Simulation summary

the aqueous conversion of [Hf(HPO4)(OH)2(H2O)3] (pentagonal bipyramidal, singlet, ligand bound by 2 phosphoryl O, protonated at phosphoryl O) to [Hf(H2PO4)(OH)3(H2O)2] (octahedral, singlet, ligand bound by 1 phosphoryl O, protonated at phosphoryl O ×2), balanced by liquid water; ligand, in any protonation state: phosphate by ωB97M-V/SMD//B3LYP-D4 with no outer waters (remark: not checked against measurements) => ΔG° at 25 °C 1.1 kJ mol⁻¹
aqueous conversion of [TiCl(H2O)5]³⁺ (octahedral, singlet) to [TiCl(H2O)7]³⁺ (square antiprismatic, singlet), reaction balanced with liquid water by ωB97M-V/SMD//B3LYP-D4 with no outer waters (remark: not checked against measurements) => ΔG° at 25 °C 29.9 kJ mol⁻¹
aqueous conversion of [TaO(C2H4NO2)(OH)2(H2O)] (distorted octahedral, singlet, ligand bound by 1 amine N and 1 carboxyl O) to [Ta(C2H4NO2)(OH)4] (octahedral, singlet, ligand bound by 1 amine N and 1 carboxyl O), balanced by liquid water; ligand, in any protonation state: glycinate by ωB97M-V/SMD//B3LYP-D4 with no outer waters (remark: not checked against measurements) => ΔG° at 25 °C -7.8 kJ mol⁻¹
aqueous conversion of [PbF(H2O)3]⁺ (distorted seesaw, singlet) to [PbF(H2O)2]⁺ (trigonal pyramidal, singlet), reaction balanced with liquid water by LC-ωPBE-D3(BJ)/SMD//B3LYP-D4 with no outer waters (remark: not checked against measurements) => ΔG° at 25 °C -2.9 kJ mol⁻¹
aqueous conversion of [Sc(HPO4)(H2O)5]⁺ (capped trigonal prismatic, singlet, ligand bound by 2 phosphoryl O, protonated at phosphoryl O) to [Sc(HPO4)(H2O)7]⁺ (square antiprismatic, singlet, ligand bound by 1 phosphoryl O, protonated at phosphoryl O), balanced by liquid water; ligand, in any protonation state: phosphate by ωB97M-V/SMD//B3LYP-D4 with 12 explicit outer waters and a learned potential's vibrations (remark: not checked against measurements; unsure by about 10 kJ/mol) => ΔG° at 25 °C 22.0 kJ mol⁻¹
aqueous conversion of [WO(H2PO4)2(OH)2(H2O)] (distorted octahedral, singlet, ligand bound by 2 phosphoryl O, protonated at phosphoryl O ×4) to [WO2(H2PO4)(H3PO4)(OH)(H2O)] (octahedral, singlet, ligand bound by 2 phosphoryl O, protonated at phosphoryl O ×5), balanced by liquid water; ligand, in any protonation state: phosphate by r2SCAN-D4/SMD//B3LYP-D4 with no outer waters (remark: not checked against measurements) => ΔG° at 25 °C -0.4 kJ mol⁻¹
aqueous conversion of [HfCl2(H2O)5]²⁺ (distorted pentagonal bipyramidal, singlet) to [HfCl2(H2O)6]²⁺ (dodecahedral, singlet), reaction balanced with liquid water by r2SCAN-D4/SMD//B3LYP-D4 with no outer waters (remark: not checked against measurements) => ΔG° at 25 °C -1.4 kJ mol⁻¹
aqueous conversion of [In(C2H3O2)2(H2O)4]⁺ (octahedral, singlet, ligand bound by 2 carboxyl O) to [In(C2H3O2)2(H2O)3]⁺ (pentagonal bipyramidal, singlet, ligand bound by 4 carboxyl O), balanced by liquid water; ligand, in any protonation state: acetate by ωB97M-V/SMD//B3LYP-D4 with no outer waters (remark: not checked against measurements) => ΔG° at 25 °C -16.8 kJ mol⁻¹
aqueous conversion of [WO2(C2H3O2)(OH)3]²⁻ (distorted octahedral, singlet, ligand bound by 1 carboxyl O) to [WO3(C2H3O2)(OH)]²⁻ (trigonal bipyramidal, singlet, ligand bound by 1 carboxyl O), balanced by liquid water; ligand, in any protonation state: acetate by LC-ωPBE-D3(BJ)/SMD//B3LYP-D4 with no outer waters (remark: not checked against measurements) => ΔG° at 25 °C -17.7 kJ mol⁻¹
the aqueous conversion of [BiF(H2O)7]²⁺ (dodecahedral, singlet) to [BiF(H2O)6]²⁺ (pentagonal bipyramidal, singlet), balanced by liquid water by ωB97M-V/SMD//B3LYP-D4 with no outer waters (remark: not checked against measurements) => ΔG° at 25 °C 8.3 kJ mol⁻¹
the aqueous conversion of [Cu(CHN4)(H2O)4]⁺ (square pyramidal, doublet, ligand bound by 1 ring N) to [Cu(CHN4)(H2O)5]⁺ (octahedral, doublet, ligand bound by 1 ring N), balanced by liquid water; ligand, in any protonation state: tetrazolate by r2SCAN-D4/SMD//B3LYP-D4 with no outer waters (remark: not checked against measurements) => ΔG° at 25 °C 2.8 kJ mol⁻¹
the aqueous conversion of [As(H2PO4)(OH)2] (trigonal pyramidal, singlet, ligand bound by 1 phosphoryl O, protonated at phosphoryl O ×2) to [As(H2PO4)(OH)2(H2O)] (seesaw, singlet, ligand bound by 1 phosphoryl O, protonated at phosphoryl O ×2), balanced by liquid water; ligand, in any protonation state: phosphate by PBE0-D3(BJ)/SMD//B3LYP-D4 with no outer waters (remark: not checked against measurements) => ΔG° at 25 °C 15.5 kJ mol⁻¹
aqueous conversion of [MoO2(H2PO4)2(OH)(H2O)]⁻ (distorted octahedral, singlet, ligand bound by 2 phosphoryl O, protonated at phosphoryl O ×4) to [MoO2(HPO4)(H2PO4)(H2O)]⁻ (octahedral, singlet, ligand bound by 3 phosphoryl O, protonated at phosphoryl O ×3), balanced by liquid water; ligand, in any protonation state: phosphate by ωB97M-V/SMD//B3LYP-D4 with no outer waters (remark: not checked against measurements) => ΔG° at 25 °C -2.0 kJ mol⁻¹
the aqueous conversion of [VO(C6H5O2)(OH)(H2O)2]⁺ (octahedral, singlet, ligand bound by 1 phenolic O and 1 phenolic OH, protonated at coordinated phenolic O) to [VO(C6H5O2)(OH)(H2O)3]⁺ (octahedral, singlet, ligand bound by 1 phenolic O, protonated at phenolic O), balanced by liquid water; ligand, in any protonation state: catecholate by ωB97M-V/SMD//B3LYP-D4 with 12 explicit outer waters and a learned potential's vibrations (remark: not checked against measurements; unsure by about 10 kJ/mol) => ΔG° at 25 °C 23.0 kJ mol⁻¹
aqueous conversion of [Co(CH2N5)(OH)(H2O)3] (trigonal bipyramidal, quartet, ligand bound by 1 ring N) to [Co(CH2N5)(OH)(H2O)4] (octahedral, quartet, ligand bound by 1 ring N), balanced by liquid water; ligand, in any protonation state: 5-aminotetrazolate by PBE0-D3(BJ)/SMD//B3LYP-D4 with no outer waters (remark: not checked against measurements) => ΔG° at 25 °C 10.9 kJ mol⁻¹
aqueous conversion of [In(C6H8N3O2)(H2O)3]²⁺ (octahedral, singlet, ligand bound by 1 amine N, 1 carboxyl O and 1 ring N, protonated at ring N) to [In(C6H10N3O2)(OH)2(H2O)3]²⁺ (octahedral, singlet, ligand bound by 1 carboxyl O, protonated at amine N and ring N ×2), balanced by liquid water; ligand, in any protonation state: L-histidinate by PBE0-D3(BJ)/SMD//B3LYP-D4 with no outer waters (remark: not checked against measurements) => ΔG° at 25 °C 23.8 kJ mol⁻¹
aqueous conversion of [BaF(H2O)7]⁺ (distorted dodecahedral, singlet) to [BaF(H2O)6]⁺ (capped trigonal prismatic, singlet), reaction balanced with liquid water by PBE0-D3(BJ)/SMD//B3LYP-D4 with no outer waters (remark: not checked against measurements) => ΔG° at 25 °C 12.9 kJ mol⁻¹
the aqueous conversion of [Hf(C10H12N2O8)(H2O)2] (dodecahedral, singlet, ligand bound by 2 amine N and 4 carboxyl O) to [Hf(C10H12N2O8)(H2O)] (pentagonal bipyramidal, singlet, ligand bound by 2 amine N and 4 carboxyl O), balanced by liquid water; ligand, in any protonation state: ethylenediaminetetraacetate by r2SCAN-D4/SMD//B3LYP-D4 with no outer waters (remark: not checked against measurements) => ΔG° at 25 °C 17.4 kJ mol⁻¹
the aqueous conversion of [Ni(C6H5O3)(H2O)4]⁺ (octahedral, triplet, ligand bound by 1 carbonyl O and 1 phenolic O) to [Ni(C6H5O3)(H2O)5]⁺ (octahedral, triplet, ligand bound by 1 carbonyl O), balanced by liquid water; ligand, in any protonation state: maltolate by LC-ωPBE-D3(BJ)/SMD//B3LYP-D4 with no outer waters (remark: not checked against measurements) => ΔG° at 25 °C 38.1 kJ mol⁻¹
aqueous conversion of [WO(O2)2(H2O)2] (distorted pentagonal bipyramidal, singlet, ligand bound by 4 O) to [WO(O2)2(H2O)] (pentagonal pyramidal, singlet, ligand bound by 4 O), balanced by liquid water; ligand, in any protonation state: peroxide by LC-ωPBE-D3(BJ)/SMD//B3LYP-D4 with no outer waters (remark: not checked against measurements) => ΔG° at 25 °C 10.7 kJ mol⁻¹
aqueous conversion of [Co(C2H7NO)(OH)(H2O)3]⁺ (octahedral, quartet, ligand bound by 1 alcohol OH and 1 amine N, protonated at coordinated alcohol O) to [Co(C2H7NO)(OH)(H2O)2]⁺ (trigonal bipyramidal, quartet, ligand bound by 1 alcohol OH and 1 amine N, protonated at coordinated alcohol O), balanced by liquid water; ligand, in any protonation state: ethanolamine by LC-ωPBE-D3(BJ)/SMD//B3LYP-D4 with no outer waters (remark: not checked against measurements) => ΔG° at 25 °C -6.3 kJ mol⁻¹
the aqueous conversion of [Cu(C2H3N3)(H2O)5]²⁺ (octahedral, doublet, ligand bound by 1 ring N, protonated at ring N) to [Cu(C2H3N3)(H2O)4]²⁺ (square pyramidal, doublet, ligand bound by 1 ring N, protonated at ring N), balanced by liquid water; ligand, in any protonation state: 1,2,3-triazole by r2SCAN-D4/SMD//B3LYP-D4 with no outer waters (remark: not checked against measurements) => ΔG° at 25 °C 9.1 kJ mol⁻¹
aqueous conversion of [Sn(NH3)3(H2O)2]²⁺ (roughly square pyramidal, singlet) to [Sn(NH3)3(H2O)]²⁺ (seesaw, singlet), reaction balanced with liquid water by r2SCAN-D4/SMD//B3LYP-D4 with no outer waters (remark: not checked against measurements) => ΔG° at 25 °C -4.7 kJ mol⁻¹
aqueous conversion of [NbF5(H2O)2] (capped trigonal prismatic, singlet) to [NbF5(H2O)] (octahedral, singlet), reaction balanced with liquid water by ωB97M-V/SMD//B3LYP-D4 with 12 explicit outer waters and a learned potential's vibrations (remark: not checked against measurements; unsure by about 10 kJ/mol) => ΔG° at 25 °C 5.0 kJ mol⁻¹